Simulation summary

C15 Cr2Ta | HSE03 | density of states within about 0.4 eV of the Fermi level: 0.690 states/eV per atom
VCo4Al5 (P4/mmm) | DFT-r2SCAN | density of states within about 0.4 eV of the Fermi level: 0.456 states/eV per atom
PtNi (C2/m), Zn substituting for Ni (Zn_Ni) (next to 4 Ni and 8 Pt), substituted fraction x = 1/16 | r²SCAN+rVV10 | density of states within about 0.4 eV of the Fermi level: 0.958 states/eV per atom | spin polarisation near the Fermi level: -50.04 % | net spin moment of the cell: 17.17 μB | largest spin moment on one atom: 1.024 μB
AlB2-type ZrB2 (P6/mmm) | BLYP | density of states within about 0.4 eV of the Fermi level: 0.096 states/eV per atom
Cu4Ca2Si3P (P4mm), neutral Cu vacancy defect (Vac_Cu) (next to 2 P and 2 Si), 30-site supercell | r²SCAN+D3(BJ) | density of states within about 0.4 eV of the Fermi level: 0.266 states/eV per atom
Al5Ag (P4/mmm) | DFT-HSE06 | density of states within about 0.4 eV of the Fermi level: 0.324 states/eV per atom
ordered Si0.5Ge0.25Sn0.25 (Pmm2), neutral Ge vacancy defect (Vac_Ge) (next to 4 Si), 32-site supercell | DFT-PBEsol | density of states within about 0.4 eV of the Fermi level: 0.202 states/eV per atom
In2PtY6 (P-62m), neutral interstitial O atom (O_i), 27-site supercell | DFT (LDA) | density of states within about 0.4 eV of the Fermi level: 1.210 states/eV per atom
NiIr4Ca2P3 (P-4m2), Cu substituting for Ir (Cu_Ir) (site 3 of 3), substituted fraction x = 1/12 | DFT (LDA) | density of states within about 0.4 eV of the Fermi level: 0.524 states/eV per atom
GaV4C2 (Cmcm), Cd substituting for Ga (Cd_Ga), substituted fraction x = 1/6 | r²SCAN+SOC | density of states within about 0.4 eV of the Fermi level: 0.603 states/eV per atom
MoP (P3m1), Au substituting for Mo (Au_Mo), substituted fraction x = 1/18 | SOGGA | density of states within about 0.4 eV of the Fermi level: 0.395 states/eV per atom
Bi2SnLa (P4/mmm) | DFT-HSE06 | density of states within about 0.4 eV of the Fermi level: 0.544 states/eV per atom